Simulation summary

orthorhombic CdMgSSe (Pmc21, no. 26) by PBEsol+D3 => computed bandgap energy 1.83 eV
tetragonal CuZrGeAs(1 0 0) slab (P4/nmm, no. 129), slab thickness = 9.2 Å by DFT (PBEsol) => specific surface energy 1.65 J/m2
HgZnSSe (Pm), (010) surface, 18.1 Å film by vdW-DF2 => VBM depth below vacuum 5.77 eV
SrAg3Ga2 (C2/m), (110) surface, 8.2 Å film by HSE06 hybrid DFT (remark: doubtful: it includes the strain energy of another functional's geometry) => specific surface energy 0.84 J/m2